Calculated properties

## bulk GaF3 (R-3c), etch reaction GaF3(s) + HI(g) → GaF2I(g) + HF(g)
RPBE//r²SCAN+rVV10 results
remark: only r2SCAN+rVV10 has a lab check's verdict
ΔE_overall per atom removed: 0.50 eV

## cleavage of adsorbed cyclo[CH(SiH)CHCHCHCH] into adsorbed cyclopentadienyl and adsorbed SiH on the Si-terminated NiSi2(111) surface
r²SCAN+rVV10//rev-vdW-DF2 results
remark: the same calculation in rev-vdW-DF2 missed its lab check
activation energy (Ea) relative to the adsorbed reactant state: 0.54 eV

## amorphous Ta2O5 with 4.7 OH per nm², reaction O-H* + Hf(NMe2)4 → O-Hf(NMe2)3* + HNMe2 (Hf(NMe2)4 = tetrakis(dimethylamido)hafnium) at a full inhibitor layer of butanethiol (bound by BuSH + OH* → C4H9S* + H2O; 3.1 per nm²), 1.27 nm² cell, gas at 10 Pa
transition-state theory on rev-vdW-DF2//r²SCAN+rVV10 results
remark: not checked against measurements; from a constrained structure, not a true saddle; one patch of a glass that a learned potential made; the slab has a lower form; with estimated vibrations
log10(k/s⁻¹) from the adsorbed state at 250 °C: 5.6

## surface reaction CHC* + O* ⟶ C2* + OH* on the Mo(321) slab
rev-vdW-DF2 results
dTS(C-H), breaking bond: 1.41 Å
H-O bond length in the transition state (forming bond): 1.29 Å
modulus of the imaginary harmonic frequency of the transition structure on a rigid slab: 1525 cm⁻¹
Q_ads^TS (Bader, net): -2.26 e
zero-point energy correction to the forward activation energy: -0.10 eV

## gaseous RuClBr3, name: tribromochlororuthenium
r²SCAN-D4//ωB97X-D3(BJ) results
remark: not checked against measurements
vertical ionization energy: 8.71 eV
adiabatic IE: 8.75 eV
vertical electron affinity EA_v: 2.75 eV

## reaction AlH(CH3)2* → Al(CH3)2* + H* on Al-terminated θ-CuAl2(001) precovered with 15.7 Al per nm², lateral cell area: 1.46 nm²
harmonic transition-state theory on r²SCAN+rVV10//rev-vdW-DF2 results
remark: the same calculation in rev-vdW-DF2 missed its lab check on clean surfaces' barriers; the surface itself rearranges
log10 of the forward rate coefficient in s⁻¹ at 200 °C: 9.4
log10 of the forward rate coefficient in s⁻¹ at 300 °C: 10.1
log10 of the forward rate coefficient in s⁻¹ at 400 °C: 10.5
log10 kb (s⁻¹ per site, unit coverages) at 300 °C: 11.2
log10 of the reactive sticking coefficient at 300 °C: 0.0

## Σ11 (77-1)/(-5-57)[1-10] asymmetric tilt grain boundary in fcc Al
r2SCAN results
minimum Al-Al internuclear distance: 2.60 Å

## wurtzite AlN with Gd on 33.3% of the cation sites, (0001) film at 0% biaxial strain, one quasi-random Al32Gd16N48 cell, uniform polarization reversal through the layered hexagonal structure
HSE06 on r²SCAN+rVV10 geometries results
remark: not checked against measurements
activation barrier for ferroelectric switching: 368.4 meV per formula unit

## polar orthorhombic (Pca21) Hf0.5Zr0.5O2 with Al on 3.12% of the cation sites, Ga on 3.12% of the cation sites and compensating vacancies on 1.56% of the O sites, stress-free, one quasi-random Hf15Zr15AlGaO63 cell, single domain, axis 1 the long one and 3 along the polarization as counted from fluorite
HSE06 results
remark: not checked against measurements
piezoelectric coefficient d33: -1.2 pm/V
piezoelectric coefficient d31: -5.3 pm/V
piezoelectric coefficient d32: -2.1 pm/V
piezoelectric coefficient d15: -5.6 pm/V
piezoelectric coefficient d24: 12.1 pm/V
clamped-film piezoelectric coefficient d33,f along c: -3.05 pm/V

## As substituting for Si at the coincidence interface of C54 TiSi2(001) with Ta-terminated WC-type TaN(0001), one solute in every 1.38 nm², 7:19 surface cells coincident, 4.2° twist, TaN lattice strained by -1.2% and -1.8%, axes ordered from a (shortest) to c (longest)
PBEsol results
remark: the same calculation in r2SCAN missed its lab check; an idealized interface, with no sites tried inside the TaN; the conductor would break within itself first
Δ(2γ_int) per solute atom in the Rice-Wang model, solute on the TiSi2 fracture surface (negative = embrittling): -0.13 eV

## bare, unpassivated (100) MgO, O atom (bonded to C, and to Mg of the surface; accepting an H bond from O) of intact adsorbed acetylacetone (enol), adsorbate coverage of 0.71 per nm²
PBEsol ΔSCF on r²SCAN+rVV10 geometries results
remark: at best metastable, as a reacted form is lower; less sure, as electrons probably drifted into a level that the hole pulls down
binding energy Eb of the oxygen 1s level with respect to the vacuum level of the surface without adsorbates (calibrated to one measured line): 537.12 eV
ΔBE(O 1s) vs. the substrate peak: 3.08 eV

## alpha-alumina, Al-site Cr (CrAl), charge 0, spin 3/2, about C3 symmetry, nucleus: Al with 6 O at 1.84 to 1.98 Å, 3.26 Å from the atom with the most spin, mean of 3 alike
r²SCAN on HSE06 geometries results
remark: the isotropic part lacks core polarization
isotropic hyperfine parameter a for ²⁷Al: 3.23 MHz
b(²⁷Al) = (A∥ − A_iso)/2: 0.69 MHz